Computed values

When C$_4$HfTaV$_2$ in Cmmm, no. 65 is calculated with SevenNet-l3i5 (machine-learned potential), the lowest zone-center optical phonon frequency (negative if imaginary) is 80.25 cm^-1.

We ran DD-PBE0 on GaO$_4$V in Cmcm, no. 63 and found that its calculated E$_g$ is 5.43 eV.